Computed values

crystal; system; theory; remark; site- and sample-averaged magnitude of the quadrupolar coupling C_Q for ¹¹⁵In (8 quenched samples) [MHz]; site-averaged absolute QCC (C_Q) of In-115, minimum among 8 quenched structures [MHz]; mean absolute ¹¹⁵In quadrupolar coupling constant C_Q (maximum of 8 quenched samples) [MHz]; scatter (1σ) of the mean size of the quadrupole coupling C_Q of ¹¹⁵In (over 8 quenched samples) [MHz]
amorphous InGaZnO4 of low density (5.53 g/cm³); defect-free; HSE06 on r2SCAN geometries; "such values missed their lab check, which had only other elements; a learned potential made the glass"; 217; 198; 239; 13